{"compound": "TiVC (titanium vanadium carbide)", "space_group": "No. 156", "method": "r²SCAN", "formation enthalpy [eV atom⁻¹]": -0.60}
{"compound": "Rb2PbBr4 (rubidium lead bromide)", "space_group": "No. 55", "method": "r²SCAN+rVV10", "shear modulus G [GPa]": 7.3, "E [GPa]": 19.2, "Poisson's ratio σ": 0.31, "mass density [g cm⁻³]": 4.36, "modulus of hydrostatic compression [GPa]": 16.6, "universal anisotropy index (5G_V/GR + KV/KR − 6)": 0.52}
{"compound": "La2MnPd3P4 (lanthanum manganese palladium phosphide)", "space_group": "No. 115", "method": "r²SCAN", "nearest-neighbour Pd–P distance [Å]": 2.42, "nearest-neighbour Mn–P distance [Å]": 2.52, "nearest-neighbour La–P distance [Å]": 3.18}
{"compound": "Nb-Rh-Ga compound Nb6RhGa", "space_group": "No. 200", "method": "r²SCAN", "remark": "metallic, and in good metals electrons carry most of the heat", "Pugh ratio (K/G)": 2.30, "longitudinal elastic wave velocity (vl) [km/s]": 5.85, "S-wave velocity VS [km/s]": 3.07, "average speed of sound [km/s]": 3.43, "Debye temperature [K]": 396, "amorphous limit of the lattice thermal conductivity [W/(m·K)]": 1.0}
{"compound": "CsSbCl4", "space_group": "No. 12", "method": "r²SCAN+rVV10", "energy above hull (E_hull) [meV per atom]": 8, "E_coh per atom [eV atom⁻¹]": 3.04, "mass density [g cm⁻³]": 3.62, "energy of formation including the spin-orbit interaction [eV atom⁻¹]": -1.566}
{"compound": "Be4MnSe5", "space_group": "I-4", "method": "r²SCAN", "energy above hull (E_hull) [meV per atom]": 36, "E_coh per atom [eV atom⁻¹]": 4.01, "mass density [g cm⁻³]": 4.33}
{"compound": "HfTa5C5", "space_group": "C2/m", "method": "r²SCAN", "R(450 nm) [%]": 47, "R(550 nm) [%]": 50, "R(633 nm) [%]": 49, "R(650 nm) [%]": 49}
{"compound": "Sc2Hf3TaN6 (scandium hafnium tantalum nitride)", "space_group": "No. 12", "method": "r²SCAN", "formation enthalpy [eV atom⁻¹]": -1.91}